Computed values

| Crystal | Space group | Method | Remark | Magnetization M [μB per atom] |
|---|---|---|---|---|
| CsScTe3 | Cc | r2SCAN+rVV10 | - | 0.00 |
| Y₄Cs₅O₈ | No. 166 | r2SCAN+rVV10 | the magnetic order is undecided | 0.03 |
| Ir₇Sc₄As₆ | No. 229 | revTPSS | - | 0.00 |
| InGa2F9 | P321 | DFT-r2SCAN | - | 0.00 |